1. Re3B in Cmcm, -2.4% uniaxial strain along [100], other dimensions held: PBEsol density of states within about 0.2 eV of the Fermi energy 0.533 states/eV per atom
2. HfZrTi2Si4 in Pmmm: PBE density of states within about 0.2 eV of the Fermi energy 0.545 states/eV per atom
3. cubic intermetallic LiPdGa$_{2}$ in Fm-3m, +0.8% equibiaxial strain in (001): PBEsol density of states within about 0.2 eV of the Fermi energy 0.229 states/eV per atom, average v$_{F}$ 10.50 10⁵ m/s, ΔE vs. the undeformed cell 0.421 meV/atom, half-trace of the in-plane stress tensor (compression negative) 0.623 GPa
4. trigonal ruthenium cobalt nickel germanide RuCoNiGe$_{6}$ in P3m1: r²SCAN density of states within about 0.2 eV of the Fermi energy 0.418 states/eV per atom
5. cubic intermetallic Li$_{2}$CdPd in Fm-3m: r²SCAN density of states within about 0.2 eV of the Fermi energy 0.309 states/eV per atom
6. B1 ZrN: PBE density of states within about 0.2 eV of the Fermi energy 0.342 states/eV per atom, average v$_{F}$ 9.963 10⁵ m/s, G$_{VRH}$ 148.9 GPa, Hill-averaged Young's modulus 372.7 GPa, elastic stiffness coefficient c$_{11}$ 532.4 GPa, elastic stiffness coefficient c$_{12}$ 109.4 GPa [expt.: shear modulus 160 GPa, Young's modulus 510 GPa (fcc), C11 471 GPa (rock salt), C12 88 GPa (rock salt)]
7. rhombohedral ordered CdSe$_{0.5}$Te$_{0.5}$ in R-3m: PBEsol density of states within about 0.2 eV of the Fermi energy 0.322 states/eV per atom, average v$_{F}$ 4.889 10⁵ m/s
8. NiAs-type TiAs in P6$_{3}$/mmc: r²SCAN density of states within about 0.2 eV of the Fermi energy 0.775 states/eV per atom, average v$_{F}$ 2.778 10⁵ m/s
9. tetragonal intermetallic Ti$_{2}$Ru$_{3}$Al$_{3}$ in P-4m2: r²SCAN density of states within about 0.2 eV of the Fermi energy 0.455 states/eV per atom
10. hexagonal HgGeSe$_{2}$ in P-6m2: r2SCAN+rVV10 density of states within about 0.2 eV of the Fermi energy 0.310 states/eV per atom
11. hexagonal ordered Ta$_{0.5}$Nb$_{0.5}$N in P-6m2: PBE density of states within about 0.2 eV of the Fermi energy 0.072 states/eV per atom, G$_{VRH}$ 232.8 GPa, Hill-averaged Young's modulus 566.1 GPa, elastic stiffness coefficient c$_{11}$ 610.6 GPa, elastic stiffness coefficient c$_{12}$ 203.6 GPa, elastic stiffness coefficient c$_{13}$ 142.2 GPa
12. orthorhombic intermetallic Mo$_{3}$Al in Immm, +1.5% shear deformation between [010] and [001]: PBE density of states within about 0.2 eV of the Fermi energy 0.769 states/eV per atom, average v$_{F}$ 3.696 10⁵ m/s, ΔE vs. the undeformed cell 0.755 meV/atom, σ$_{shear}$ 1.028 GPa
13. hcp Ir in P6$_{3}$/mmc: revPBE density of states within about 0.2 eV of the Fermi energy 1.241 states/eV per atom, average v$_{F}$ 5.104 10⁵ m/s
14. orthorhombic NiGe: PBEsol density of states within about 0.2 eV of the Fermi energy 0.329 states/eV per atom
15. trigonal WSiC$_{2}$ in P3m1: TPSS density of states within about 0.2 eV of the Fermi energy 0.335 states/eV per atom
16. monoclinic intermetallic RuCo$_{5}$ in P2/m, ε_[010] = -1%, uniaxial: PBE density of states within about 0.2 eV of the Fermi energy 1.398 states/eV per atom, spin polarization near the Fermi level -44.89 %, largest on-site spin moment 1.727 Bohr magnetons, ΔE vs. the undeformed cell 1.034 meV/atom, σ$_{uniaxial}$ (tensile > 0) -2.905 GPa
17. B2 AgCd: optB88-vdW density of states within about 0.2 eV of the Fermi energy 0.258 states/eV per atom
18. Sr2HfNbO6 in P4/mmm: r2SCAN+rVV10 density of states within about 0.2 eV of the Fermi energy 0.239 states/eV per atom
19. tetragonal perovskite RuSrO$_{3}$ in I4/mcm, +1% equibiaxial strain in (001): PBEsol density of states within about 0.2 eV of the Fermi energy 0.587 states/eV per atom, spin polarization near the Fermi level -18.46 %, largest on-site spin moment 0.815 Bohr magnetons, ΔE vs. the undeformed cell 2.266 meV/atom, half-trace of the in-plane stress tensor (compression negative) 2.851 GPa [expt.: unstrained RuSrO3 (perovskite, Pnma): ordered moment 1.4 μB (for Ru, neutron diffraction)]
20. monoclinic titanium chromium nitride Ti$_{3}$CrN$_{4}$ in C2/m: PBEsol density of states within about 0.2 eV of the Fermi energy 0.356 states/eV per atom, spin polarization near the Fermi level -30.76 %, largest on-site spin moment 1.293 Bohr magnetons
21. cubic Sb in Im-3m: PBEsol density of states within about 0.2 eV of the Fermi energy 0.594 states/eV per atom, average v$_{F}$ 14.70 10⁵ m/s
22. Mg2PdZn in P4/mmm, +1% uniaxial strain along [001], other dimensions held: revPBE density of states within about 0.2 eV of the Fermi energy 0.316 states/eV per atom, ΔE vs. the undeformed cell 0.484 meV/atom, σ$_{uniaxial}$ (tensile > 0) 0.864 GPa
23. orthorhombic hafnium aluminum boride Hf$_{2}$AlB$_{2}$ in Cmmm: AM05 density of states within about 0.2 eV of the Fermi energy 0.271 states/eV per atom
24. molybdenum telluride MoTe$_{2}$, atomically thin sheet: BLYP density of states within about 0.2 eV of the Fermi energy 0.187 states/eV per atom
25. HfWTi2C4 in C2/m: PBE density of states within about 0.2 eV of the Fermi energy 0.303 states/eV per atom
26. orthorhombic intermetallic MnFePdNi in Pmmm: PBEsol density of states within about 0.2 eV of the Fermi energy 1.006 states/eV per atom, spin polarization near the Fermi level -56.68 %, largest on-site spin moment 3.429 Bohr magnetons
27. monoclinic platinum palladium ruthenium silicide PtPdRu$_{2}$Si$_{4}$ in Pm, constrained to the PtPdNi$_{2}$Si$_{4}$ lattice: PBEsol density of states within about 0.2 eV of the Fermi energy 0.604 states/eV per atom
28. trigonal V$_{3}$Ta$_{2}$CN$_{4}$ in P3m1, ε$_{biax}$ = +2.4% in the (10-10) plane, all other strains zero: PBE density of states within about 0.2 eV of the Fermi energy 0.404 states/eV per atom, ΔE vs. the undeformed cell 26.78 meV/atom, half-trace of the in-plane stress tensor (compression negative) 17.45 GPa
29. Ti2NF2I in Pmmm, on the lattice of Ti2NF2Br: r2SCAN+rVV10 density of states within about 0.2 eV of the Fermi energy 0.323 states/eV per atom
30. TiNbO4 in Cmmm, +1.5% shear strain between [001] and [010]: PBEsol density of states within about 0.2 eV of the Fermi energy 0.569 states/eV per atom, ΔE vs. the undeformed cell 0.767 meV/atom, σ$_{shear}$ 1.483 GPa
31. monoclinic tantalum niobium vanadium nitride Ta$_{2}$Nb$_{2}$VN$_{5}$ in C2/m, external pressure of 3 GPa: PBEsol density of states within about 0.2 eV of the Fermi energy 0.461 states/eV per atom
32. hexagonal Mn$_{2}$SbPb in P-6m2, +2% equibiaxial strain in (0001): PBE density of states within about 0.2 eV of the Fermi energy 0.546 states/eV per atom, average v$_{F}$ 4.868 10⁵ m/s, spin polarization near the Fermi level -4.65 %, largest on-site spin moment 3.375 Bohr magnetons, ΔE vs. the undeformed cell 5.075 meV/atom, half-trace of the in-plane stress tensor (compression negative) 2.030 GPa